Calculated properties

| Formula | Space group | Case | Method | Remark | Result |
|---|---|---|---|---|---|
| 2H-aluminum nitride | - | Y-vacancy pair (Y(Al)–V(N)), charge +2, spin 1/2, about Cs symmetry, nucleus: N with 4 Al at 1.84 to 1.92 Å, 1.84 Å from the atom with the most spin, mean of 2 alike | DD-PBE0 on HSE06 geometries | - | isotropic ¹⁴N hyperfine coupling a 7.81 MHz; axial ¹⁴N hyperfine coupling b (A∥ = a + 2b) 2.02 MHz; quadrupole coupling eQVzz/h of ¹⁴N 0.47 MHz; net spin on the atom (in its Voronoi cell) 0.039 electrons |
| wurtzite GaN | P63mc | Ca on Ga's site next to interstitial Li, charge +1, spin 1/2, about Cs symmetry, nucleus: N with 3 Ga at 1.96 to 2.00 Å and 1 Ca at 2.17 Å, with the most spin | r2SCAN on HSE06 geometries | in a test radical the isotropic part was over 25% off the all-electron value | isotropic ¹⁴N hyperfine coupling a 50.3 MHz; axial ¹⁴N hyperfine coupling b (A∥ = a + 2b) 32.7 MHz |
| c-boron nitride | - | substitutional vanadium impurity at the B site, charge 0, spin 1, about Td symmetry, nucleus: N with 3 B at 1.52 Å and 1 V at 1.83 Å, 1.83 Å from the atom with the most spin, mean of 4 alike | r2SCAN on HSE06 geometries | in a test radical the isotropic part was over 25% off the all-electron value | isotropic ¹⁴N hyperfine coupling a -2.83 MHz; axial ¹⁴N hyperfine coupling b (A∥ = a + 2b) -0.28 MHz |